First-principles data

We ran r2SCAN meta-GGA on Ti4BeBi2 in I4/mcm and found that its bulk modulus B is 83 GPa. When B2GaLuO6 in R-3 is calculated with r2SCAN meta-GGA, the bulk modulus B is 185 GPa. When O7SrV3 in Pmmn is calculated with r2SCAN+U, the bulk modulus B is 53 GPa. We ran r2SCAN+rVV10 on olivine dimagnesium silicate and found that its bulk modulus B is 135 GPa. Experimentally, it has a bulk modulus of 128.6 GPa (300 K, adiabatic). When AsCuGeSe in R3m is calculated with r2SCAN meta-GGA, the bulk modulus B is 70 GPa. We ran r2SCAN meta-GGA on Ni5O4(AsO4)2 in C2/m and found that its bulk modulus B is 119 GPa. When Al2B2Mn3 in Cmmm is calculated with r2SCAN meta-GGA, the bulk modulus B is 119 GPa. When orthorhombic zinc monoarsenide is calculated with r2SCAN meta-GGA, the bulk modulus B is 73 GPa. We ran r2SCAN meta-GGA on corundum-type Ti2O3 in R-3c and found that its bulk modulus B is 231 GPa. Measurements on Ti2O3 (R-3c) find a bulk modulus of 207.29 GPa (α-Al2O3 type, 300 K, adiabatic, Hill average of single-crystal constants, ultrasonic pulse). When Al2SeSi in I-42d is calculated with r2SCAN meta-GGA, the bulk modulus B is 66 GPa. When Al2BeN4Si in I-42m is calculated with r2SCAN meta-GGA, the bulk modulus B is 219 GPa. When Ca5S8Y3 in R-3m is calculated with r2SCAN meta-GGA, the bulk modulus B is 74 GPa. We ran r2SCAN meta-GGA on Fe4Si2Zr in Pnnm and found that its bulk modulus B is 149 GPa. When dugganite-type O14Pb3TeV2Zn3 is calculated with r2SCAN meta-GGA, the bulk modulus B is 64 GPa. We ran r2SCAN+rVV10 on BaBiCaF7 in P21/c and found that its bulk modulus B is 47 GPa. When CuBSeS in Cc is calculated with r2SCAN meta-GGA, the bulk modulus B is 109 GPa.